Computed values

formula; symmetry; case; method; remark; result
La2TiFeO6; Amm2; -; DFT (r2SCAN); -; "density 4.049 g/cm³; mean distance to the nearest neighbour 1.936 Å; lattice constant a 7.256 Å; lattice constant b 6.226 Å; lattice constant c 8.669 Å; mean distance from the La site to its 3 nearest neighbours 2.317 Å"
CdMnGeO5; C2/c; -; DFT (r2SCAN); -; largest spin moment on one atom 2.910 μB
NbAlMo; P3m1; -; MACE-MPA-0 (machine-learned potential); -; bulk modulus 190 GPa
C5HfN8; I-4; -; PET-OMat-S (machine-learned potential); -; energy of formation 0.2 eV/atom
ordered K0.75Li0.25Ge; Pnma; -; PET-OMat-S+D3(BJ) (machine-learned potential); -; energy of formation -0.3 eV/atom
ordered KPbP0.5Sb0.5; P3m1; -; PW91; -; mean electron mass 0.27 m_e
La2PbTiO6; P4/mmm; -; TPSS; doubtful: it includes the strain energy of another functional's geometry; energy of formation -2.4 eV/atom
ScBa2NbO6; P4/mmm; -; B3LYP; -; calculated band gap 2.0 eV
ScAl3O6; R3; +2.4% uniaxial deformation along [0001]; DFT (r2SCAN); -; calculated band gap 5.8 eV
double perovskite Cs2AgSbCl6; -; -2% uniaxial deformation along [001]; PET-OMAD-S (machine-learned potential); -; "energy relative to the unstrained cell 1.411 meV/atom; uniaxial stress, positive in tension -0.796 GPa"
Ga3YN4; Amm2; -; DFT-PBEsol; -; mean electron mass 0.15 m_e
HfWC2; R-3m; biaxial ε∥ = -1.2%, (11-20) plane; DFT-PBE; -; volume 11 Å³/atom
HfTaV2Si4; Pmmm; fixed HfTaTi2Si4 cell; DFT-PBEsol; doubtful: the average over energy may be far from the value at the Fermi level itself, and can even change the other way; density of states within about 0.2 eV of the Fermi level 0.658 states/eV per atom
Sb2AlP2As; P3m1; -; DFT-PBEsol; -; "density 4.039 g/cm³; mean distance to the nearest neighbour 2.516 Å; lattice constant a 3.836 Å; lattice constant c 13.14 Å; mean distance from the Sb site to its 4 nearest neighbours 2.865 Å"
GaAlO3; R3; biaxial ε∥ = +1.5%, (0001) plane; PET-OMat-S (machine-learned potential); -; "energy relative to the unstrained cell 6.352 meV/atom; mean in-plane stress, positive in tension 6.746 GPa"
HfPdNi2Ge2; P4mm; +2.4% shear, axes [100] and [001]; DFT-PBEsol; -; "density of states within about 0.2 eV of the Fermi level 0.984 states/eV per atom; energy relative to the unstrained cell 0.431 meV/atom; shear stress 0.455 GPa"